Computed values

Crystal & Space group & System & Method & Remark & Result \\
\hline
the gas-phase ion-pair formation e⁻ + Si(NH2)(OMe)2 → Si(OMe)2⁺ + NH2⁻ + e⁻ & - & - & ωB97M-V//ωB97X-D3(BJ) & not checked against measurements & reaction threshold energy from thermochemistry at 0 K 10.22 eV \\
TiSi₂ & Cmcm & vacancies created by randomly removing Si atoms, 9% of Si sites, equivalent to 6.1 per 100 total lattice sites & DFT (PBEsol) & - & typical nearest-neighbor distance d(Ti–Ti) 3.19 Å; typical separation of Ti from its nearest Si neighbour 2.53 Å; typical nearest-neighbor distance d(Si–Si) 2.44 Å \\
α-cristobalite SiO₂(101) surface with 4.9 single silanol groups per nm² & - & C atom (in a molecule with no bond to the surface; bonded to H, 2 C and Hf; one of 8 alike) of intact adsorbed Hf(MeCp)2Me(OMe), surface coverage 0.61 nm⁻² & r2SCAN+rVV10 & - & carbon–hydrogen bond length 1.08 Å; smallest bond length d(C–C) 1.41 Å; longest C-C bond distance 1.42 Å; carbon–hafnium bond length 2.48 Å; height h above the top non-H atom of the adsorbate-free slab 3.4 Å \\
La_Ti in a stack of (001)-oriented m-HfO₂ between (001)-oriented Ti₃AlC electrodes & - & on a site coordinated to 4 Al + 1 C + 1 O in the electrode plane adjoining interface 1, at an areal concentration of 7.5×10¹³ cm⁻² & DFT (PBEsol) & one site in one model; not checked against measurements & E^f(E_F = E_F,electrode) with μ_La from dhcp La and μ_Ti from hcp Ti 0.52 eV \\
Cl at the Σ7 (321)[-111] symmetric tilt grain boundary in fcc Ir & - & substituting for Ir, 1.21 solute atoms per nm² & PBEsol + SOC + Landauer transport & the same calculation in r2SCAN missed its lab check on pure metals' clean boundaries; may not be converged & Δγ_GB (specific resistance change from the clean GB) 0.010 fΩ m²; specific resistance (resistance × area) 0.753 fΩ m²; average electron reflection coefficient 59.0 %; Landauer conductance per unit cross-sectional area 0.7838 ×10¹⁵ S/m² \\
ScAl₃ & Pm-3m & free-standing (110) slab, 1.3 nm thick,, atomic layers: 9, termination: Al on both faces & RPBE on rescaled r2SCAN geometries & - & density of states at the Fermi level 0.461 states/(eV atom) \\
Si & Fd-3m & gold impurity on a silicon site at a pure-edge Lomer dislocation, Burgers vector 1/2⟨110⟩, line along ⟨110⟩, glide plane (001), core structure: 5/7 ring, one defect per 15.4 Å of line & HSE06 on r2SCAN geometries & the same calculation in r2SCAN missed its lab check; the crystal between the cell's cores is strongly sheared & binding energy to the dislocation (positive = attractive) for a mid-gap Fermi level, charge state -1 at the core and 0 in the bulk 1.25 eV; binding energy to the dislocation in charge state +1 (positive = attractive) 1.17 eV; binding energy to the dislocation in charge state 0 (positive = attractive) 1.14 eV; binding energy to the dislocation in charge state -1 (positive = attractive) 1.34 eV \\
perovskite SrTiO3 with 1 Zr for Ti in 4 formula units & - & (001) film clamped to the lattice of SrVO3, space group P4, pseudocubic axes a ≤ b & r2SCAN+rVV10 & not checked against measurements; for one orientation of the dopants; the cell is polar, so this may be a frozen ferroelectric's response; omits the quantum motion that keeps real SrTiO3 non-polar; includes local shifts around the defects & P_ion (formal charges) 15.0 μC cm⁻² \\
Co/Si-terminated CoSi₂(110) with adsorbed HCO & - & - & rev-vdW-DF2 & - & d(C_ads–Si_surf), shortest 1.84 Å; d(O_ads–Si_surf), shortest 1.78 Å; length of the C–H bond in the adsorbed state 1.10 Å; length of the C–O bond in the adsorbed state 1.31 Å \\
gas-phase reaction SeH(iPr) → SeH2 + propene & - & - & transition-state theory on PBE0-D3(BJ) & not checked against measurements & log10 of the high-pressure-limit rate constant in s⁻¹ at 200 °C -11.8; log10 of the high-pressure-limit rate constant in s⁻¹ at 300 °C -7.4; log10 of the high-pressure-limit rate constant in s⁻¹ at 400 °C -4.2 \\
amorphous TiO₂ surface with an OH density of 4.1 nm⁻² & - & Mo(CO)6 adsorbed, surface cell area 1.46 nm², p = 10 Pa & transition-state theory on HSE06-D3(BJ)//r2SCAN+rVV10 & not checked against measurements; one patch of a glass that a learned potential made & lg θ_eq for molecular adsorption at 250 °C, with no reactions considered -4.8 \\
reaction H2* → 2 H* on Si-terminated ZrSi2(021) (axes c < a < b) & - & - & optB88-vdW//rev-vdW-DF2 & the same calculation in rev-vdW-DF2 missed its lab check & activation energy from the adsorbed reactant 0.37 eV; energy of the activated complex relative to the reactant in the gas phase 0.26 eV \\